At the r²SCAN level, a Ga atom (bonded to 4 O; to 5 O without the defect; 2.20 Å from the defect) at an O vacancy holding one H (charge +1; as H on metal; the missing O was bonded to 1 In and 2 Ga; nearest metals Ga at 1.8 Å, Ga at 2.2 Å, In at 3.3 Å, In at 3.4 Å and Ga at 3.5 Å) in amorphous multicomponent oxide with In, Ga and Zn cations in a mole ratio of 1:2:1 (remark: such values missed their lab check; a learned potential made the glass) shows a ⁷¹Ga quadrupole coupling C_Q (eQV_zz/h) of 38.4 MHz and an EFG asymmetry parameter η of 0.71.

At the HSE06 level, the complex formed by a Mg atom occupying an Al lattice site and a Cl atom occupying an O lattice site in alpha-Al$_2$O$_3$ [#167] (charge +1, spin 1/2, about C1 symmetry, nucleus: Al with 6 O at 1.86 to 1.96 Å, 1.96 Å from the atom with the most spin) (remark: this charge is never the stable one; the isotropic part lacks core polarization) shows a ²⁷Al isotropic hyperfine coupling constant of -13.8 MHz and a ²⁷Al dipolar hyperfine coupling b (A$_∥$ = a$_{iso}$ + 2b) of 0.88 MHz.

At the rev-vdW-DF2 level, gaseous InC10H24NO, the monomer of In2(tBu)4(C2H6NO)2 (C2H6NO has SMILES CN(C)[O-]) (from the solid, SG P-1, 2 formula units in the primitive cell, packing transferred from the Ga analogue (hypothetical)) shows a dipole moment μ of 2.08 D.

At the HSE06 level, a missing nitrogen atom with 2 added fluorine atoms near the Si(001)/Si$_2$N$_2$O interface (0.2 Å deep in Si, measured from interface 1) (remark: one site in one model) shows a net spin polarization N↑ − N↓ in charge state 0 of 1 μ_B and a highest Hirshfeld atomic spin density, on Si, q = 0 of 0.20 μ_B.

At the HSE06 level, an O atom (bonded to 2 Si at 1.64 to 1.68 Å with an angle of 140°; 5.8 Å from the defect's centre; 0.1 Å into the Si from the Si/SiO2 interface at the channel's upper face) at interstitial H (charge -1; 1.4 Å into the amorphous SiO2 from the Si/SiO2 interface at the channel's upper face) in a stack of HfO2/SiO2 on Si(001) (remark: one small model of the interface) shows an O IAO charge (ground state) of -0.89 e.

According to r²SCAN+rVV10, a parallel bilayer of MoSi2N4 in AbBcBbA AbBcBbA stacking (+4% equibiaxial strain, bottom-up stacking notation, uppercase anions) (remark: not checked against measurements) has an energy difference from the AbBcBbA BcCaCcB stacking of 80.33 meV per unit cell and an interlayer distance between facing atomic planes of 3.568 Å.

According to harmonic transition-state theory on rev-vdW-DF2, the reaction AlH3(N(CH3)3)* → AlH3* + N(CH3)3* on Al/Sc-terminated Al3Sc(111) precovered with 3.4 N(CH3)2 per nm² (1.16 nm² cell) (remark: this method missed its lab check on clean surfaces' barriers; the layer rearranges into a higher form than its reference, and a lower one may exist; an adsorbed state may be short-lived; only an estimate, as no saddle converged; may be too fast, as any rise to the separated fragments isn't counted) has a log10 k$_{fwd}$ (s⁻¹) at 200 °C of 9.2, a log10 k$_{fwd}$ (s⁻¹) at 300 °C of 10.0 and a log10 k$_{fwd}$ (s⁻¹) at 400 °C of 10.5.

At the r²SCAN level, an As atom occupying a Zr lattice site in baddeleyite (ZrO$_2$) (total spin moment of 0 μB in the +1 charge state and 1 μB in the 0 charge state) (remark: one charge is never the lowest (negative U); this method missed its lab check) shows a (+1/0) CTL above the VBM of 2.02 eV and a (+1/0) CTL below the CBM of 2.14 eV.

According to r²SCAN+rVV10, initially clean InP(110) after adsorption of 1.4 I atoms per nm² (in-plane supercell area: 1.47 nm2) has an average Bader charge, before surface modification, on surface P atoms that receive 1 added I of -0.82 e, a q_P from Bader analysis, averaged over surface P with 1 bonded added I, after modification of -0.55 e, a ⟨d(P–In)⟩ of the intact back bonds before modification for surface P bonded to 1 of the added I atoms of 2.528 Å and an avg. P-In back bond length, modified surface, intact bonds, surface P with 1 added I of 2.598 Å.

At the PBEsol ΔSCF on r²SCAN+rVV10 geometries level, a surface Zn atom (bonded to 3 O, and to O of the adsorbate; 1.3 Å below the adsorbate-free surface's top heavy atom; one of 2 alike) beside intact adsorbed CO2 on hydroxylated wurtzite ZnO(0001), with 5.6 bridging OH per nm² (coverage 0.92 per nm²) (remark: the slab has an unscreened polarization field; the slab's own field lowers the top's lines by roughly 0.2 eV against the substrate's; a bond of the surface opens) shows a Zn 2p3/2 relative binding energy (substrate line set to zero) of 0.09 eV.

At the r²SCAN+rVV10//rev-vdW-DF2 level, Co(CH$_3$C(O)CC(CH$_3$)O)* dissociating to Co* + CH$_3$C(O)CC(CH$_3$)O* on CoSi$_2$(110) terminated by both Co and Si (remark: the same calculation in rev-vdW-DF2 missed its lab check; the barrier may be too low, as DFT didn't follow the whole path) shows a reaction barrier measured from the adsorbed reactant of 0.36 eV.

According to r²SCAN with HSE06 band edges, a Sr atom occupying a Hf lattice site in HfSiO$_4$ [#141] (using elemental reference phases for the atomic chemical potentials) (remark: not checked against measurements) has a ΔH$_f$ (E$_F$ = E$_{VBM}$ + E$_g$/2) of 4.23 eV and a lowest-formation-energy charge state at midgap of -2 e.

At the LAK on r²SCAN geometries level, an O atom (bonded to 1 In and 2 Ga; 3.55 Å from the defect) at an O vacancy (charge +2; the missing O was bonded to 2 In and 1 Ga; nearest metals Ga at 2.0 Å, In at 2.3 Å, In at 2.5 Å, Ga at 2.7 Å and In at 3.0 Å) in amorphous oxide of In and Ga in the atomic ratio 2:1 (remark: such values missed their lab check; a learned potential made the glass) shows a ¹⁷O NMR quadrupolar coupling parameter C_Q of 4.05 MHz.

At the optB88-vdW//rev-vdW-DF2 level, the elementary step AlH(CH$_3$)$_2$* → Al(CH$_3$)$_2$* + H* on the Cp-precovered (3.1 per nm²) Al-terminated RuAl(100) surface (periodic surface cell of 1.61 square nanometres) (remark: this method puts whole depositions too far uphill; an adsorbed state may be short-lived) shows a reaction energy relative to isolated adsorbed species, without coadsorbate interactions of 0.00 eV.

At the r²SCAN level, a Zn atom (bonded to 5 O and 1 H; to 5 O without the defect; 1.91 Å from the defect) at interstitial H (charge -1; as H on metal; nearest metals Ga at 1.7 Å, Zn at 1.9 Å, Ga at 2.5 Å, Ga at 2.6 Å and Ga at 3.2 Å) in amorphous multicomponent oxide with In, Ga and Zn cations in a mole ratio of 1:4:1 (remark: such values missed their lab check; a learned potential made the glass; usually not the lowest form at this charge) shows a ⁶⁷Zn quadrupole coupling C_Q (eQV_zz/h) of 9.5 MHz and an EFG asymmetry parameter η of 0.42.

At the rev-vdW-DF2 level, an ordered monolayer of the thiol C11H25NS (R-SH → RS* + ½ H2, R = 11-aminoundecyl) on (111) face of bare nickel (5.5 molecules/nm², 2 per cell) (remark: not checked against measurements; uncertain by about 0.2 μB) shows a spin moment change Δm$_s$ of the FM slab on coating of -0.3 μB per molecule.

At the HSE06-D3(BJ) level, the band of the torsion of OH bonded to Si (one mode per cell) at the reacting site after the step O-HfBr3* + NH3 → O-HfBr2(NH2)* + HBr (earlier: HfBr4 binds at O-H and loses Br as HBr) on hydroxylated α-cristobalite SiO$_2$(101) (single silanols, 4.9 OH/nm²) (slab model with a cell area of 1.6 nm²) (remark: not checked against measurements; the product may have lower forms) shows an out-of-plane IR intensity per cell of 0.1 km/mol.

At the B3LYP-D4/C-PCM level, H$_3$PO$_4$-assisted aqueous Si–N bond hydrolysis at Si(NH$_2$)$_2$-NH in the cyclic silicon nitride cluster model Si(NH$_2$)$_2$NH(SiH$_2$NH) (extra explicit waters: 3, etchant: 1 M, mechanism: associative) (remark: this method missed its lab check; ωB97M-V's Si-N barriers are far below those from measured etch rates) shows a free energy rise between the two structures that determine the ωB97M-V barrier (25 °C) of 15.4 kJ mol⁻¹.

At the rev-vdW-DF2 level, the reaction tmm* → CH2C(CH)CH2* + H* on Hf/N-terminated HfN(100) (tmm: trimethylenemethane) (remark: this method missed its lab check) shows a reaction barrier measured from the adsorbed reactant of 1.57 eV.

According to r²SCAN, wurtzite CdSe, space group P6₃mc (No. 186), doped with I at 2.78% of the Se sites (4.9×10^20 cm^-3) (neutral dopant superlattice, r2SCAN+rVV10 cell parameters of the undoped host) (remark: not checked against measurements) has a direction-averaged linear strain of the lattice at zero stress of 0.420 %, a fractional change in the c lattice constant if the supercell were relaxed of 0.534 %, a strain normal to the c axis if the cell were allowed to relax of 0.362 %, a fractional lattice constant change divided by dopant number density of 8.58 Å3 and a calculated lattice-strain component of ΔE$_g$ upon doping of -0.033 eV.

At the rev-vdW-DF2 level, the band of the symmetric Rh-C stretch of CH3 bonded to two Rh (one mode per cell) at the reacting site after the step OMe* → O* + CH3* (earlier: OMe is adsorbed alone) on bare Rh(111) (1.0 nm² cell) (remark: the product may have lower forms) shows a d$_{avg}$ of the bonds involved in the stretching mode of 2.146 Å.

According to r²SCAN+rVV10, one N2 molecule in amorphous ZrSiO4 (remark: not checked against measurements; a learned potential made the glass) has a solution energy at the most stable site (relative to the free gas, negative if bound, median of 5 cells) of 0.18 eV and a dissolution energy at the most favorable site including zero-point energy (referenced to the free gas, negative for binding, median across 5 cells) of 0.23 eV.

At the harmonic transition-state theory on RPBE//rev-vdW-DF2 level, SiH$_2$I$_2$* → SiHI$_2$* + H* on Cl-precovered, Si-terminated TaSi$_2$(10-12) (9.2 Cl/nm²) (periodic surface cell of 1.53 square nanometres) (remark: the surface itself rearranges; the layer rearranges into a lower form than its reference; it may split as it lands; the layer has a lower arrangement that the search missed; counts from the reactant's rearranged layer; the top may be too high, as its layer is in a higher form than the reactant's; may include a further rebuilding of the surface; the layer is metastable; the reactant is unbound in this method, so this means little) shows a log10 k$_{fwd}$ (s⁻¹) at 200 °C of -19.1, a log10 k$_{fwd}$ (s⁻¹) at 300 °C of -13.5 and a log10 k$_{fwd}$ (s⁻¹) at 400 °C of -9.6.

At the HSE06 level, a F atom occupying an O lattice site in cubic Sc$_2$O$_3$ (total spin moment of 1 μB in the 0 charge state and 0 μB in the -1 charge state) shows a (0/-1) CTL above the VBM of 5.38 eV and a (0/-1) CTL below the CBM of 0.32 eV.